Computed values

According to DFT-PBEsol, Co substituting for Pd in PtPdSi2 in Pmn21 (25% Co) has an electronic density of states near the Fermi level (within about 0.4 eV) of 0.257 states/eV per atom.
According to DFT-PBEsol, a neutral Si-site vacancy (site 6 of 7) in CSi7 in P1, No. 1 (biaxially strained by -0.75% in the (001) plane (ordered-cell indices), supercell of 32 atoms) has an electronic density of states near the Fermi level (within about 0.4 eV) of 0.217 states/eV per atom.
According to RPBE, a neutral C vacancy in WTiCAl in R3m (28-atom cell) has an electronic density of states near the Fermi level (within about 0.4 eV) of 0.630 states/eV per atom.
At the DFT-PBE level, a substitutional Ga impurity at the Si site (site 1 of 2) in CoPtGeSi in Pm, No. 6 (doped with 12.5% gallium) shows an electronic density of states near the Fermi level (within about 0.4 eV) of 0.348 states/eV per atom.
At the DFT-PBEsol level, a substitutional In impurity at the Sn site in L21 TiFe2Sn (1 in every 8 substituted) shows an electronic density of states near the Fermi level (within about 0.4 eV) of 0.434 states/eV per atom.
According to DFT-r2SCAN, Zr substituting for Ti in TiTaAl4 in Amm2 (16.7% Zr) has an electronic density of states near the Fermi level (within about 0.4 eV) of 0.388 states/eV per atom.
At the MS2 level, a substitutional Sn impurity at the Al site in Pt2CuAl in P4/mmm, No. 123 (doped with 25% tin) shows an electronic density of states near the Fermi level (within about 0.4 eV) of 0.225 states/eV per atom.
According to DFT-PBEsol, a substitutional N impurity at the C site (next to 6 Nb) in Nb2TiC3 in P-3m1, No. 164 (doped with 16.7% nitrogen) has an electronic density of states near the Fermi level (within about 0.4 eV) of 0.372 states/eV per atom.
According to PBE+D3(BJ), WTiS2Te2 in P-6m2, No. 187 has an electronic density of states near the Fermi level (within about 0.4 eV) of 0.516 states/eV per atom, a spin polarization near EF of 8.26 % and a maximum atom-resolved spin moment of 0.204 Bohr magnetons.
According to rev-vdW-DF2, MoReS2Se2 in P1, No. 1 (remark: doubtful: the cell's symmetry or starting geometry may have kept it from a lower structure) has an electronic density of states near the Fermi level (within about 0.4 eV) of 0.401 states/eV per atom.
At the DFT-r2SCAN level, CuIn2O4 in I4_1/amd, No. 141 shows an electronic density of states near the Fermi level (within about 0.4 eV) of 0.441 states/eV per atom, a spin polarization near EF of -96.63 % and a maximum atom-resolved spin moment of 0.643 Bohr magnetons.
According to WC, PdSeS in Pca21 (remark: doubtful) has an electronic density of states near the Fermi level (within about 0.4 eV) of 0.186 states/eV per atom.
According to DFT (LDA), TiSi in Cmmm, No. 65 has an electronic density of states near the Fermi level (within about 0.4 eV) of 0.593 states/eV per atom.
According to DFT-PBEsol, a substitutional Co impurity at the Ni site (12-fold site) in Ni2Cu3Al5 in Cm, No. 8 (doped with 25% cobalt) has an electronic density of states near the Fermi level (within about 0.4 eV) of 0.326 states/eV per atom.
At the DFT-PBEsol level, Cd substituting for Sb in Nb6BiSb in Pm-3 (1 in 4) (remark: doubtful) shows an electronic density of states near the Fermi level (within about 0.4 eV) of 0.754 states/eV per atom.
According to r²SCAN+D3(BJ), Al substituting for Si (site 1 of 2) in La2Pt3AuSi4 in C2 (1 in 12) has an electronic density of states near the Fermi level (within about 0.4 eV) of 0.370 states/eV per atom.